RPBE//rev-vdW-DF2 gives CHCCHCCF2 adsorbed on Al/Cu-terminated θ-CuAl2 (101) slab (remark: the same calculation in rev-vdW-DF2 missed its lab check on binding energies) a harmonic Gibbs free energy of adsorption at 10 Pa and 200 °C of -0.24 eV, a harmonic Gibbs free energy of adsorption at 10 Pa and 300 °C of 0.09 eV and a harmonic Gibbs free energy of adsorption at 10 Pa and 400 °C of 0.42 eV. rev-vdW-DF2 gives CH3CH2CHCH2 on Rh(100) (remark: this method missed its lab check on binding energies) a harmonic Gibbs free energy of adsorption at 10 Pa and 200 °C of -0.28 eV, a harmonic Gibbs free energy of adsorption at 10 Pa and 300 °C of -0.01 eV and a harmonic Gibbs free energy of adsorption at 10 Pa and 400 °C of 0.25 eV. rev-vdW-DF2 gives Al(CH3CH(CH2)CH3)3 adsorbed on Al/Cu-terminated η2-CuAl(001) (axes b < c < a) (remark: this method missed its lab check on binding energies; a pose with a barely broken bond is lower; some starts fell apart, so it may be short-lived) a harmonic Gibbs free energy of adsorption at 10 Pa and 200 °C of -0.08 eV, a harmonic Gibbs free energy of adsorption at 10 Pa and 300 °C of 0.22 eV and a harmonic Gibbs free energy of adsorption at 10 Pa and 400 °C of 0.52 eV. rev-vdW-DF2 gives HCl surface species on a Ni2Al3(10-11) slab with aluminum termination (remark: this method missed its lab check on binding energies; some starts fell apart, so it may be short-lived) a harmonic Gibbs free energy of adsorption at 10 Pa and 200 °C of 0.66 eV, a harmonic Gibbs free energy of adsorption at 10 Pa and 300 °C of 0.85 eV and a harmonic Gibbs free energy of adsorption at 10 Pa and 400 °C of 1.04 eV. r²SCAN+rVV10//rev-vdW-DF2 predicts that Al(MeCp)Cl2 adsorbed on Al-terminated D023-ZrAl3(110) (remark: the same calculation in rev-vdW-DF2 missed its lab check on binding energies) has a harmonic Gibbs free energy of adsorption at 10 Pa and 200 °C of -0.99 eV, a harmonic Gibbs free energy of adsorption at 10 Pa and 300 °C of -0.71 eV and a harmonic Gibbs free energy of adsorption at 10 Pa and 400 °C of -0.44 eV. optB88-vdW//rev-vdW-DF2 predicts that surface-bound Al(CH3CH(CH2)CH3)3 on RuAl (110), Al/Ru-terminated (remark: the same calculation in rev-vdW-DF2 missed its lab check on binding energies) has a harmonic Gibbs free energy of adsorption at 10 Pa and 200 °C of -1.18 eV, a harmonic Gibbs free energy of adsorption at 10 Pa and 300 °C of -0.85 eV and a harmonic Gibbs free energy of adsorption at 10 Pa and 400 °C of -0.53 eV. rev-vdW-DF2 gives Mo(C6H6)2 on Mo(111) (remark: this method missed its lab check on binding energies) a harmonic Gibbs free energy of adsorption at 10 Pa and 200 °C of -0.23 eV, a harmonic Gibbs free energy of adsorption at 10 Pa and 300 °C of 0.02 eV and a harmonic Gibbs free energy of adsorption at 10 Pa and 400 °C of 0.27 eV. rev-vdW-DF2 predicts that Al(Me-amd)I2 adsorbed on Al-terminated NiAl(100) (Me-amd: N,N'-dimethylacetamidinate) (remark: this method missed its lab check on binding energies; a bond is so stretched that an adsorbate may be little more than its pieces) has a harmonic Gibbs free energy of adsorption at 10 Pa and 200 °C of -2.00 eV, a harmonic Gibbs free energy of adsorption at 10 Pa and 300 °C of -1.65 eV and a harmonic Gibbs free energy of adsorption at 10 Pa and 400 °C of -1.30 eV. optB88-vdW//rev-vdW-DF2 gives PtF3 on Pt(111) (remark: the same calculation in rev-vdW-DF2 missed its lab check on binding energies) a harmonic Gibbs free energy of adsorption at 10 Pa and 200 °C of -2.07 eV, a harmonic Gibbs free energy of adsorption at 10 Pa and 300 °C of -1.78 eV and a harmonic Gibbs free energy of adsorption at 10 Pa and 400 °C of -1.50 eV. rev-vdW-DF2 predicts that SiH2Br2 surface species on a Mo5Si3(110) slab with silicon termination (remark: this method missed its lab check on binding energies) has a harmonic Gibbs free energy of adsorption at 10 Pa and 200 °C of -0.23 eV, a harmonic Gibbs free energy of adsorption at 10 Pa and 300 °C of 0.03 eV and a harmonic Gibbs free energy of adsorption at 10 Pa and 400 °C of 0.29 eV. rev-vdW-DF2 predicts that CH3C(CH2)NCH2 adsorbed on Ni/Si-terminated NiSi(010) (axes b < a < c) (remark: this method missed its lab check on binding energies) has a harmonic Gibbs free energy of adsorption at 10 Pa and 200 °C of -1.96 eV, a harmonic Gibbs free energy of adsorption at 10 Pa and 300 °C of -1.66 eV and a harmonic Gibbs free energy of adsorption at 10 Pa and 400 °C of -1.36 eV. r²SCAN+rVV10//rev-vdW-DF2 predicts that Al(N(CH3)2)2(Me-amd) on Al/Sc-terminated Al3Sc(111) (Me-amd: N,N'-dimethylacetamidinate) (remark: the same calculation in rev-vdW-DF2 missed its lab check on binding energies) has a harmonic Gibbs free energy of adsorption at 10 Pa and 200 °C of -0.23 eV and a harmonic Gibbs free energy of adsorption at 10 Pa and 300 °C of 0.11 eV.